We ran HISS+SOC on hexagonal Al6YZr [P-6m2, no. 187] and found that its theoretical band gap is 0.00 eV.
When trigonal I6LiRbTe [P312, no. 149] is calculated with DFT-PBEsol, the compression modulus is 9 GPa.
When trigonal MoReS3Te [P3m1, no. 156] (pressurized to 3 GPa) is calculated with r2SCAN+D3(BJ), the D(E) averaged from about 0.2 eV below to about 0.2 eV above EF is 0.366 states/eV per atom.
We ran PET-OMAD-S (machine-learned potential) on K2Tl3InBr6 [C2] (+0.5% biaxial strain in the (001) plane) and found that its volume is 35.2 Å³/atom.
We ran DFT-PBEsol on monoclinic MgS6V2 [C2/m, no. 12] and found that its length of lattice vector a is 11.59 Å, its cell length b is 4.163 Å, its length of lattice vector c is 8.412 Å, its D_calc is 2.654 g/cm3, its average nearest-neighbor distance is 2.186 Å and its interaxial angle β in the conventional cell is 100.9 °.
When rhombohedral P2S3Sb2 [R-3m, no. 166] is calculated with rVV10, the ΔEf is 0.10 eV/atom.
We ran PBEsol+DMFT on cubic AlIrMgTi [F-43m, no. 216] and found that its largest persistent d-electron local moment in the paramagnet is 0.037 Bohr magnetons and its largest instantaneous d-shell magnetic moment is 1.637 Bohr magnetons.
We ran PET-OMAD-S (machine-learned potential) on MoAuAl [I4mm] and found that its compression modulus is 176 GPa.
We ran DFT-PBEsol on ZrIr2Zn [P4/mmm] and found that its D(E) averaged from about 0.2 eV below to about 0.2 eV above EF is 0.224 states/eV per atom, its average vF is 5.766 10⁵ m/s, its shear modulus (VRH average) is 86.09 GPa, its VRH Young's modulus is 229.1 GPa, its elastic stiffness constant C11 is 301.4 GPa and its elastic stiffness constant C12 is 176.2 GPa.
When trigonal Cd2MgSeTe2 [P3m1, no. 156] is calculated with DFT-r2SCAN (remark: doubtful: it includes the strain energy of another functional's geometry), the ΔEf is -0.82 eV/atom.
We ran DFT-r2SCAN on In3AlAsSb3 [Cm] and found that its volume is 31.9 Å³/atom.
We ran GFN1-xTB (tight binding) on rhombohedral AlAs5GaIn3 [R3m, no. 160] (remark: without LO-TO splitting) and found that its highest optical phonon frequency at Γ is 321 cm^-1.
When cubic OSc3Zn [Pm-3m, no. 221] is calculated with DFT (LDA), the D(E) averaged from about 0.2 eV below to about 0.2 eV above EF is 0.399 states/eV per atom.
When rhombohedral CdF6Pt [R-3, no. 148] is calculated with DFT-PBEsol, the static dielectric constant is 5.4.
We ran PET-MAD-S 1.6+D3(BJ) (machine-learned potential) on chalcopyrite CdSb2Sn ((100) in-plane biaxial strain of +2.4%) and found that its E_strained − E_unstrained is 5.806 meV atom⁻¹ and its average in-plane normal stress (+ tensile, − compressive) is 1.174 GPa.
We ran vdW-DF on trigonal NaP2RbZn2 [P-3m1, no. 164] (remark: doubtful: it includes the strain energy of another functional's geometry) and found that its ΔEf is -0.51 eV/atom.
When YTlGeCl6 [P312] is calculated with DFT-HSE06, the volume is 32.8 Å³/atom.
We ran PET-OMAD-S (machine-learned potential) on ZnInAlSe4 [I-4] and found that its ΔEf is -0.68 eV/atom.
When tetragonal Al5CoLa [P4/mmm, no. 123] is calculated with r2SCAN-L, the D(E) averaged from about 0.2 eV below to about 0.2 eV above EF is 0.281 states/eV per atom.
We ran LAK on hexagonal HfSe [P-6m2, no. 187] and found that its D(E) averaged from about 0.2 eV below to about 0.2 eV above EF is 0.066 states/eV per atom.
We ran rev-vdW-DF2 on monoclinic BiCdSbSn [Cm, no. 8] and found that its D(E) averaged from about 0.4 eV below to about 0.4 eV above EF is 0.323 states/eV per atom.
We ran DFT-r2SCAN on trigonal CN5Ti5V [P3m1, no. 156] and found that its volume is 9.4 Å³/atom.
We ran DFT-HSE06 on trigonal Ag3AuSn2 [P-3m1, no. 164] (in the Pd3AuSn2 lattice) and found that its D(E) averaged from about 0.2 eV below to about 0.2 eV above EF is 0.284 states/eV per atom.
We ran DFT-HSE06 on cubic B3CHf4 [Pm-3m, no. 221] and found that its ν (Hill average) is 0.237, its speed of sound (longitudinal, polycrystalline) is 5.520 km/s, its shear sound speed (polycrystalline) is 3.239 km/s and its Debye temperature (elastic) is 447.5 K.